Calculated properties

r2SCAN+rVV10 run on CsRh2P2 in I4/mmm, No. 139 finished: ρ = 6.09 g/cm3, energy relative to competing phases = -110 meV per atom, atomization energy per atom = 4.77 eV atom⁻¹, electronic DOS g(EF) = 0.26 per eV per atom
r2SCAN, of the electrons alone, at long wavelengths run on M'-type lutetium tantalate finished: real part of the refractive index = 2.099, refractive index anisotropy (Δn) = 0.082